Calculated properties

GGA-PBE run on monoclinic GeHf5N8 in Pm (remark: doubtful) finished: average electron effective mass = 0.45 mₑ
revPBE run on Sn3SiO8 in R-3, +2.4% biaxial strain in the (0001) plane finished: average electron effective mass = 0.16 mₑ
GGA-PBEsol run on rhombohedral BaTiO3 in R3m, +1.6% biaxial strain in the (10-10) plane finished: average electron effective mass = 1.05 mₑ [experimental value: unstrained BaTiO3 (P4mm): electron mass = 6.5 m_e]
rev-vdW-DF2 run on orthorhombic ScBN2 in Pmma finished: average electron effective mass = 0.32 mₑ
PBE+D3(BJ) run on trigonal ordered In0.75Ga0.25S in P3m1, at the lattice parameters of In3GaSe4 finished: average electron effective mass = 0.17 mₑ
GGA-PBE run on ScBi2AlO6 in R3 finished: average electron effective mass = 0.99 mₑ
GFN1-xTB (tight binding) run on orthorhombic AlB3N4 in Imm2, pressure: 0.5 GPa (remark: doubtful: it relaxed to a cell whose proportions differ from the given one's by over 8%) finished: average electron effective mass = 1.35 mₑ
GGA-PBEsol run on orthorhombic CrCl2 (chromium dichloride) in Pnn2, (001)-plane biaxial strain: -1.6% (remark: doubtful) finished: average electron effective mass = 1.63 mₑ
GGA-PBE run on tetragonal YTaO4 (yttrium orthotantalate) in I-4m2 (remark: doubtful) finished: average electron effective mass = 0.50 mₑ
r²SCAN run on rhombohedral gallium aluminum nitride GaAl6N7 in R3m finished: average electron effective mass = 0.39 mₑ
LDA run on monoclinic gallium aluminum nitride GaAl2N3 in Cm, biaxially strained by +1.5% in the (010) plane, cell otherwise fixed finished: average electron effective mass = 0.27 mₑ
GGA-PBEsol run on MgI2 (magnesium diiodide), isolated sheet finished: average electron effective mass = 0.38 mₑ
rev-vdW-DF2 run on orthorhombic AlB5N6 in Amm2, pressure: 1.5 GPa finished: average electron effective mass = 0.57 mₑ
GGA-PBE run on TaNbO5 in Pm (remark: doubtful) finished: average electron effective mass = 0.57 mₑ
r²SCAN run on TiSiO4 in C2 (remark: doubtful) finished: average electron effective mass = 6.83 mₑ
GLLB-SC run on HfO2 in Pca21 finished: average electron effective mass = 2.26 mₑ
SCAN run on tetragonal lead calcium zirconium oxide PbCaZr2O6 in I-42m (remark: doubtful) finished: average electron effective mass = 0.47 mₑ
RPBE run on monoclinic copper gallium tungsten oxide CuGaW2O8 in P2 (remark: doubtful) finished: average electron effective mass = 1.73 mₑ
rev-vdW-DF2 run on monoclinic ordered WS1.75Se0.25 in Pm, [010] axis strained uniaxially by -0.5% (remark: doubtful) finished: average electron effective mass = 0.59 mₑ
GGA-PBE run on trigonal indium gallium aluminum nitride In2GaAl3N6 in P31m, +2.4% strain along [0001], no Poisson relaxation finished: average electron effective mass = 0.16 mₑ
GGA-PBE run on trigonal gallium aluminum arsenide Ga5AlAs6 in P3m1, [1-100] axis strained uniaxially by -0.8% finished: average electron effective mass = 0.02 mₑ
PBE+D3(BJ) run on trigonal ordered WS1.25Se0.75 in P3m1 (remark: doubtful) finished: average electron effective mass = 0.45 mₑ
GGA-PBE run on InGaAl2O6 in R3, +1.6% biaxial strain in the (0001) plane finished: average electron effective mass = 0.26 mₑ
GGA-PBEsol run on monoclinic yttrium scandium indium nitride YSc2InN4 in Cm (remark: doubtful) finished: average electron effective mass = 0.40 mₑ